Crystal & Symmetry & Method & Atomic volume [Å³/atom] \\
\hline
CsHgC$_2$O$_6$ & C2/c & DFT (r2SCAN) & 17.2 \\
Ni$_6$SiSe$_2$ & I4mm & DFT (r2SCAN) & 12.8 \\
NbAtCl$_3$ & Immm & r2SCAN+rVV10 & 29.1 \\
Th$_3$CeBa$_4$As$_8$ & R-3m & r2SCAN+rVV10 & 31.4 \\